DFT results

## half-Heusler TiNiSi
GGA-PBE results
electron band mass: 0.89 mₑ

## In4Ga4P5As3 (P1)
LDA results
electron band mass: 0.05 mₑ

## MgZnTe2 (P3m1), (0001) biaxial strain, ε = +2.4%
PBE+D3 results
electron band mass: 0.12 mₑ

## SiO2 (C2)
GGA-PBEsol results
electron band mass: 0.58 mₑ
expt.: SiO2 (amorphous): electron mass 0.5 m_e (film, tunnelling effective mass, thermally grown thin oxide, Fowler-Nordheim tunnelling)

## MgZn4O5 (R3m), (0001) biaxial strain, ε = +3%
GGA-PBEsol results
electron band mass: 0.17 mₑ

## TiRuTe (F-43m), (111) biaxial strain, ε = +4.5%
rSCAN results
electron band mass: 0.72 mₑ

## HfSn2SiO8 (Pmmm)
mBJ results
electron band mass: 0.36 mₑ

## MgZnSeTe (Pmm2), +1.5% biaxial strain in the (001) plane
r²SCAN results
electron band mass: 0.17 mₑ